r2SCAN molecular dynamics predicts that one impact of a neutral 50 eV Ar atom on fluorinated monoclinic HfO2(-111), with 18.3 F per nm², after adding 6.1 HF per nm² (incident along the normal, on a line that passes 1.12 Å from H 2.2 Å below the top and 0.58 Å from O 2.9 Å below the top, slab at 0 K, depths below the host's highest atom, negative above it) (remark: one trajectory, not a mean) has a projectile dNN (t = 26 fs) of 2.08 Å, a projectile dNN (t = 30.2 fs) of 1.61 Å, a projectile dNN (t = 44.6 fs) of 1.75 Å, a projectile dNN (t = 51.6 fs) of 2.01 Å, a projectile dNN (t = 109.9 fs) of 2.34 Å and a projectile dNN (t = 220.5 fs) of 2.46 Å.

transition-state theory on r2SCAN+rVV10 predicts that the reaction O-H* + La(iPrCp)3 → O-La(iPrCp)2* + iPrCpH (first ligand exchange) on α-cristobalite SiO2(101) with a single-silanol surface concentration of 4.9 × 10¹⁴ cm⁻² (1.63 nm² cell) (remark: this method missed its lab check on barriers; crowded by its periodic images; the products lie above the transition state) has a log10 of the rate constant (s⁻¹) for reaction from the adsorbed state at 100 °C of 5.3, a log10 of the rate constant (s⁻¹) for reaction from the adsorbed state at 200 °C of 6.9, a log10 of the rate constant (s⁻¹) for reaction from the adsorbed state at 300 °C of 7.9 and a log10 of the rate constant (s⁻¹) for reaction from the adsorbed state at 400 °C of 8.6.